First-principles data

According to HSE06 ΔSCF on r2SCAN geometries, a Zn antisite on the Ga site next to H in an interstitial position in indium gallium zinc oxide InGaZnO4 (space group P2/m, #10) (Ga and Zn ordered in rows, charge 0, atom: O with 1 H at 0.97 Å and 3 Zn at 2.00 to 2.10 Å, 1.0 Å from the defect) (remark: such values missed their lab check) has an O 1s BE shift referenced to the same crystallographic site in the pristine host of 1.37 eV and an O 1s core-level binding energy shift relative to the average over O sites in the perfect crystal of 1.43 eV.